Calculated properties

* B2 Mg1 O6 Pb1 [R$\bar{3}$]: a calculation of effective masses (r2SCAN on HSE06+D3's structure, without spin-orbit coupling) lowest hole effective mass in any crystal direction 2.34 m_0, effective hole mass m$_h$* along the direction of largest mass 33.63 m_0, energy separation between the highest and second-highest valence bands at the VBM k-point 0.31 eV, smallest vertical gap to the next band up among states near the conduction band edge 4.53 eV, minimum splitting between the top two valence bands near the VBM 0.01 eV
* As2 O6 Pb1 [P$\bar{3}$1m]: a calculation of effective masses (r2SCAN on HSE06+D3's structure, without spin-orbit coupling) lowest hole effective mass in any crystal direction 0.38 m_0, effective hole mass m$_h$* along the direction of largest mass 0.95 m_0, energy separation between the highest and second-highest valence bands at the VBM k-point 1.67 eV, smallest vertical gap to the next band up among states near the conduction band edge 2.04 eV, minimum splitting between the top two valence bands near the VBM 1.47 eV